Computed values

formula, symmetry, case, functional, remark, Mo 3d core-electron binding energy shift (ΔCEBE) relative to the pristine lattice [eV]
molybdenite (MoS₂), P6₃/mmc, "vacancy–C defect pair (V(S)–C(S)), 2H polytype, at the measured lattice, charge 0, atom: Mo with 1 C at 1.96 Å and 4 S at 2.38 Å, 2.0 Å from the defect", PBEsol ΔSCF on r2SCAN geometries, "such values missed their lab check, which had only other elements", -0.21